First-principles data

Crystal; Symmetry; Case; Theory; Mean atomic volume [Å^3/atom]
FeCo10Ni; Pmm2; at 20 GPa; EAM (force field); 10.2